Computed values

PBEsol0 predicts that a neutral As-on-P antisite (As(P)) in orthorhombic Ga₄PAs₂Sb [Amm2] (32-atom cell) has a calculated widest gap near the Fermi level of 1.098 eV and a calculated gap between filled and empty levels of 1.098 eV.